First-principles data

At the HSE06 level, AgCu₂Ru in F4̄3m shows a density of states N(E) averaged over approximately EF ± 0.2 eV of 0.355 states/eV per atom, a spin polarisation of the electronic states near the Fermi level of -40.33 % and a highest spin moment of any atom of 2.102 μ_B.
According to WC, Cu3S2 in R32 (on the lattice of Pd3S2) has a density of states N(E) averaged over approximately EF ± 0.2 eV of 1.069 states/eV per atom.
According to HSE06+D3(BJ), W₂P₃ in P6₃/mmc has a density of states N(E) averaged over approximately EF ± 0.2 eV of 0.470 states/eV per atom.
According to GAM, AuCaGe in P6₃/mmc (at the lattice parameters of CaPtGe) (remark: doubtful: it relaxed to a cell whose proportions differ from the given one's by over 8%) has a density of states N(E) averaged over approximately EF ± 0.2 eV of 0.548 states/eV per atom.